First-principles data

PBEsol run on AgCd2AlSe4 in Pmm2 (remark: doubtful: it relaxed to a cell whose proportions differ from the given one's by over 8%) finished: density of states within about 0.4 eV of the Fermi level = 0.051 states/eV per atom, energy relative to the I-42m order = 53.04 meV/atom
r²SCAN run on Cr2VNb2N5 in P-1, chemically ordered, C2/m finished: density of states within about 0.4 eV of the Fermi level = 0.327 states/eV per atom, spin polarisation near the Fermi level = 35.51 %, largest spin moment on one atom = 2.495 μB
PBEsol run on Sr3V2Se7 in I4/mmm, at 1.5 GPa finished: density of states within about 0.4 eV of the Fermi level = 0.587 states/eV per atom, spin polarisation near the Fermi level = 67.14 %, largest spin moment on one atom = 1.162 μB
PBEsol run on InPd4BiSb2 in Cm, chemically ordered, Imm2 finished: density of states within about 0.4 eV of the Fermi level = 0.474 states/eV per atom
PBEsol run on Zr2TiV6Mn3 in Immm finished: density of states within about 0.4 eV of the Fermi level = 1.055 states/eV per atom
AM05 run on Ti3TaMn4 in C2/m finished: density of states within about 0.4 eV of the Fermi level = 1.097 states/eV per atom
r²SCAN run on Cu3Te6BrCl2 in P1, on the lattice of Au3Te6BrCl2 finished: density of states within about 0.4 eV of the Fermi level = 0.252 states/eV per atom
TM run on Nb4SiC3 MAX phase finished: density of states within about 0.4 eV of the Fermi level = 0.439 states/eV per atom
LDA run on VMo3S7Se in P3m1, cell parameters taken from TaMo3S7Se finished: density of states within about 0.4 eV of the Fermi level = 0.184 states/eV per atom, spin polarisation near the Fermi level = -13.45 %, largest spin moment on one atom = 0.663 μB
TASK run on Pt4CoCuAl6 in I4/mmm finished: density of states within about 0.4 eV of the Fermi level = 0.305 states/eV per atom
r²SCAN run on Hg4Sn2S3Te3 in P3m1 finished: density of states within about 0.4 eV of the Fermi level = 0.273 states/eV per atom
PBEsol run on Ba4NiBiO8 in Cmmm, uniaxial ε_[001] = +4.5%, ε_⊥ = 0 finished: density of states within about 0.4 eV of the Fermi level = 0.358 states/eV per atom, energy relative to the unstrained cell = 15.69 meV/atom, uniaxial stress, positive in tension = 6.900 GPa
HSE06 run on Co13Ir3 in P4/mmm finished: density of states within about 0.4 eV of the Fermi level = 0.355 states/eV per atom, spin polarisation near the Fermi level = -37.44 %, largest spin moment on one atom = 2.227 μB
r²SCAN run on V5Ge3 in P63/mcm, biaxial ε_∥ = -1.5%, (0001) plane (remark: doubtful) finished: density of states within about 0.4 eV of the Fermi level = 0.689 states/eV per atom, spin polarisation near the Fermi level = 8.60 %, largest spin moment on one atom = 1.016 μB, energy relative to the unstrained cell = 8.821 meV/atom, mean in-plane stress, positive in tension = -6.642 GPa
rev-vdW-DF2 run on Zr2Se3Te in C2/m, +1% uniaxial deformation along [010] finished: density of states within about 0.4 eV of the Fermi level = 0.225 states/eV per atom, energy relative to the unstrained cell = 0.527 meV/atom, uniaxial stress, positive in tension = 0.757 GPa
HSE06 run on LaOsAl4 in Pmma, +2.4% biaxial strain in the (010) plane finished: density of states within about 0.4 eV of the Fermi level = 0.306 states/eV per atom
PBEsol run on MgNi2Si3 in I4/mmm finished: density of states within about 0.4 eV of the Fermi level = 0.486 states/eV per atom
PBEsol run on Sc3Hf2TaRu6 in Cmmm finished: density of states within about 0.4 eV of the Fermi level = 0.366 states/eV per atom, shear modulus (Hill average) = 97.56 GPa, Young's modulus (Hill average) = 250.3 GPa, Poisson's ratio (Hill average) = 0.283, longitudinal speed of sound in a polycrystal = 5.404 km/s, transverse speed of sound in a polycrystal = 2.974 km/s
PBEsol run on Sc2Al3SiGe in P-1, biaxial ε_∥ = +3%, (001) plane finished: density of states within about 0.4 eV of the Fermi level = 0.320 states/eV per atom, energy relative to the unstrained cell = 18.62 meV/atom, mean in-plane stress, positive in tension = 5.374 GPa
r²SCAN run on TiVRh in P2/c, under 5 GPa finished: density of states within about 0.4 eV of the Fermi level = 0.947 states/eV per atom
BLYP+SOC run on Pu5Si3 in I4/mcm finished: density of states within about 0.4 eV of the Fermi level = 2.636 states/eV per atom, largest spin moment on one atom = 4.721 μB, largest orbital moment on one atom, in size = 2.238 μB
HSE06 run on MnH2 in I4/mmm (remark: not the ground state) finished: density of states within about 0.4 eV of the Fermi level = 0.181 states/eV per atom, largest spin moment on one atom = 3.163 μB
HISS run on Fe6Cu3PdNi2 in P4/mmm, biaxial ε_∥ = -0.75%, (001) plane finished: density of states within about 0.4 eV of the Fermi level = 0.355 states/eV per atom, spin polarisation near the Fermi level = -43.14 %, largest spin moment on one atom = 3.283 μB
LDA run on dinickel nitride in Pbcn, cell parameters taken from Mn2N finished: density of states within about 0.4 eV of the Fermi level = 0.994 states/eV per atom